Simulation summary

1. Ga5NP3As (R3m), (11-20) face, t_film = 3.8 Å: LDA computed band gap Eg 2.08 eV
2. PtNi3Si4 (platinum nickel silicide) (P2_1/m), (010) face, t_film = 3.4 Å: r2SCAN computed band gap Eg 0.00 eV
3. MgAg2SiS4 (I-42m), (100) surface, 5.5 Å film: r2SCAN+D3(BJ) computed band gap Eg 2.74 eV
4. Al2AsSb (P3m1), (11-20) surface, 6.3 Å film: HSE12 computed band gap Eg 1.47 eV
5. SnSb3 (tin antimonide) (R-3m): HISS+SOC computed band gap Eg 0.00 eV
6. Ca5ZnO6 (C2/m), (010) surface, 5.0 Å film: LDA computed band gap Eg 1.15 eV
7. Cs2PtF4Cl2 (I4/mmm): HSE12 computed band gap Eg 4.27 eV
8. Sc-Zr-Zn compound ScZr2Zn6 (P6/mmm), (10-10) face, t_film = 6.4 Å: vdW-DF2 computed band gap Eg 0.00 eV
9. FrRbMnF6 (F-43m), (110) surface, 9.4 Å film: r2SCAN computed band gap Eg 3.41 eV
10. B4P3As (I-42m): evGW0@PBEsol computed band gap Eg 1.79 eV
11. ScPtCu (I4mm), (100) surface, 5.0 Å film: HSE06 computed band gap Eg 0.00 eV
12. V4N2PAs (P-6m2), (11-20) face, t_film = 4.5 Å: r2SCAN+SOC computed band gap Eg 0.00 eV